Task: estimate the r²SCAN result for Na5AgO4 [C2/m, monoclinic] (metal: Na).
Answer: lower limit of the electrochemical stability window vs. Na 1.60 V, theoretical Na capacity of the first reduction plateau 187 mAh/g, oxidative stability limit versus sodium 1.73 V and theoretical Na capacity of the first oxidation plateau 93 mAh/g